Li6AsP [Amm2]; r²SCAN; computed Eg 0.99 eV
layered perovskite Sr₂RuO₄, Sr-site Sc (Sc_Sr), 1 of 10 replaced; MACE-MPA-0 (machine-learned potential); energy of substitution -0.64 eV
MoRu6Co3 [P3m1], Ir substituting for Co (next to 9 Co and 3 Mo), 16.7% Ir; HSE (remark: doubtful: the cell isn't fully relaxed); near-Fermi-level density of states (DOS, window half-width ≈ 0.4 eV) 0.583 states/eV per atom; spin polarization near the Fermi level -2.60 %; net spin magnetic moment per cell 11.68 μB; highest spin moment of any atom 2.320 μB
Ag3 Ba1 In1 [I4mm, tetragonal], (100) surface, 5.0 Å slab; r²SCAN+SOC; near-Fermi-level density of states (DOS, window half-width ≈ 0.2 eV) 0.537 states/eV per atom